Calculated properties

Formula; Case; Method; Remark; Result
interstitial H in amorphous InGaZnO4 (cooled at 270 K/ps); 168-atom sample no. 3, Fermi level at the conduction band minimum, against ½H2; DD-PBE0; "a learned potential made the glass; the activation energy is too high, to judge by measurements"; formation plus migration energy for long-range diffusion, from the lowest-energy site, charge state +1 0.59 eV
an O vacancy in amorphous Ga-Zn oxide (Ga:Zn = 2:1); 168-atom sample no. 1, Fermi level at the conduction band minimum, against ½O2; HSE06 (relaxed in HSE06); "a learned potential made the glass; not checked against measurements"; formation plus migration energy for long-range diffusion, from the lowest-energy site, charge state +2 5.21 eV
oxygen vacancy (V_O) in amorphous gallium zinc oxide with Ga:Zn = 5:1; realization no. 8 of the 174-atom cell, electron chemical potential at the CBM, atomic reference ½O2; HISS; "a learned potential made the glass; not checked against measurements"; formation plus migration energy for long-range diffusion, from the lowest-energy site, charge state +2 6.22 eV
H_i in a-In-Zn-O (In:Zn = 2:1); realization no. 5 of the 168-atom cell, electron chemical potential at the CBM, atomic reference ½H2; DD-PBE0; "a learned potential made the glass; the activation energy is too high, to judge by measurements"; formation plus migration energy for long-range diffusion, from the lowest-energy site, charge state +1 0.10 eV
oxygen vacancy in amorphous In–Ga–Zn–O (In:Ga:Zn = 1:4:1); realization no. 6 of the 174-atom cell, electron chemical potential at the CBM, atomic reference ½O2; hybrid DFT (HSE06); "a learned potential made the glass; not checked against measurements; the highest saddle's energy is only estimated"; formation plus migration energy for long-range diffusion, from the lowest-energy site, charge state +2 4.94 eV
interstitial H in amorphous In-Ga-Zn oxide (In:Ga:Zn = 1:3:2); 168-atom sample no. 8, Fermi level at the conduction band minimum, against ½H2; DFT (r2SCAN); "a learned potential made the glass; the activation energy is too high, to judge by measurements"; formation plus migration energy for long-range diffusion, from the lowest-energy site, charge state +1 0.32 eV
oxygen vacancy (V_O) in amorphous indium gallium oxide with In:Ga = 3:1; average over samples, Fermi energy at the conduction band bottom, with respect to ½O2; DFT (r2SCAN); "a learned potential made the glass; not checked against measurements"; formation plus migration energy for long-range diffusion, from the lowest-energy site, charge state +2 2.61 eV
oxygen vacancy (V_O) in amorphous gallium zinc oxide with Ga:Zn = 1:5; realization no. 5 of the 150-atom cell, electron chemical potential at the CBM, atomic reference ½O2; HSE06 (relaxed in HSE06); "a learned potential made the glass; not checked against measurements"; formation plus migration energy for long-range diffusion, from the lowest-energy site, charge state +2 4.63 eV
an O vacancy in amorphous In-Ga-Zn oxide (In:Ga:Zn = 5:1:6); 162-atom sample no. 1, Fermi level at the conduction band minimum, against ½O2; hybrid DFT (HSE06); "a learned potential made the glass; not checked against measurements; the highest saddle's energy is only estimated"; formation plus migration energy for long-range diffusion, from the lowest-energy site, charge state +2 2.51 eV
interstitial H in amorphous In-Zn oxide (In:Zn = 1:5); 150-atom sample no. 6, Fermi level at the conduction band minimum, against ½H2; DD-PBE0; "a learned potential made the glass; the activation energy is too high, to judge by measurements; the highest saddle's energy is only estimated"; formation plus migration energy for long-range diffusion, from the lowest-energy site, charge state +1 0.31 eV
oxygen vacancy (V_O) in amorphous indium gallium oxide with In:Ga = 1:1; realization no. 1 of the 180-atom cell, electron chemical potential at the CBM, atomic reference ½O2; HISS; "a learned potential made the glass; not checked against measurements; the highest saddle's energy is only estimated"; formation plus migration energy for long-range diffusion, from the lowest-energy site, charge state +2 4.05 eV
H at an interstitial site in amorphous In-Ga-Zn oxide (In:Ga:Zn = 4:2:3 at. ratio); realization no. 4 of the 168-atom cell, electron chemical potential at the CBM, atomic reference ½H2; HISS; "a learned potential made the glass; the activation energy is too high, to judge by measurements"; formation plus migration energy for long-range diffusion, from the lowest-energy site, charge state +1 0.61 eV
interstitial H in amorphous In-Ga oxide (In:Ga = 1:5); 180-atom sample no. 5, Fermi level at the conduction band minimum, against ½H2; HISS; "a learned potential made the glass; the activation energy is too high, to judge by measurements"; formation plus migration energy for long-range diffusion, from the lowest-energy site, charge state +1 1.34 eV
oxygen vacancy in amorphous In–Ga–Zn–O (In:Ga:Zn = 4:1:1); realization no. 7 of the 174-atom cell, electron chemical potential at the CBM, atomic reference ½O2; DFT (r2SCAN); "a learned potential made the glass; not checked against measurements"; formation plus migration energy for long-range diffusion, from the lowest-energy site, charge state +2 2.86 eV
interstitial H in amorphous In-Zn oxide (In:Zn = 1:2); 156-atom sample no. 2, Fermi level at the conduction band minimum, against ½H2; HSE06 (relaxed in HSE06); "a learned potential made the glass; the activation energy is too high, to judge by measurements; corrected for the glass's own relaxation"; formation plus migration energy for long-range diffusion, from the lowest-energy site, charge state +1 -0.03 eV